First-principles data

crystal	system	functional	remark	lower limit of log10 of the uptake rate on H-terminated Si(110) over that on SiO2 (400 °C)	lower limit of log10 of the uptake rate on H-terminated Si(110) over that on SiO2 (500 °C)	lower limit of log10 of the uptake rate on H-terminated Si(110) over that on SiO2 (600 °C)	upper limit of log10 of the uptake rate on H-terminated Si(110) over that on SiO2 (400 °C)	upper limit of log10 of the uptake rate on H-terminated Si(110) over that on SiO2 (500 °C)	upper limit of log10 of the uptake rate on H-terminated Si(110) over that on SiO2 (600 °C)
Si(110), with one H on each top Si atom versus amorphous SiO2 with 4.1 OH per nm²	initial uptake of (tert-butyl)phosphine with no inhibitor, precursor pressure at the surface 10 Pa	transition-state theory on optB88-vdW//r²SCAN+rVV10 (no better than guessing on published processes)	r2SCAN+rVV10 missed its lab check on sticking probabilities; first steps on ideal surfaces, not a film's selectivity; one patch of a glass that a learned potential made; the limits are for a further step that takes 1 s or no time; the slab has a lower form; this approach missed its lab check on selectivity; uptake on SiO2 may be too low	1.7	1.7	2.6	5.3	4.8	4.4